Simulation summary

encounter complex in the gas-phase protolytic reaction of RhF$_{5}$I with HI yielding RhF$_{4}$I$_{2}$ and HF, multiplicity = 2
functional: ωB97X-D3(BJ)
remark: spin-contaminated
length of the shorter additional bond between the reactants (F-I): 2.35 Å
Mayer BO (F-I, shorter additional reactant–reactant bond): 0.37
F–I bond length for the longer additional bond between the two reactants: 2.61 Å
F-I Mayer bond index for the longer of the additional bonds between the reactant fragments: 0.12
net Hirshfeld charge on the first reactant moiety: -0.48 e
net unpaired spin population on the atoms from the first reactant: 0.29